DFT results

DFT-PBE run on HfZr5N6 (#10) finished: density of states within about 0.4 eV of the Fermi level = 0.314 states/eV per atom